Computed values

the Σ21 (111) twist grain boundary in rock-salt MgO was studied in DFT-r2SCAN, where its distance from the centre of the largest interstitial void to the nearest atomic nucleus equals 1.94 Å.
the reaction Mo(PhEt)2* → Mo(PhEt)* + PhEt* on Mo(110) (PhEt: ethylbenzene) was studied in RPBE//rev-vdW-DF2 (remark: this method puts whole depositions too far uphill), where its reaction energy E_rxn, non-interacting separate adsorbates equals -2.56 eV.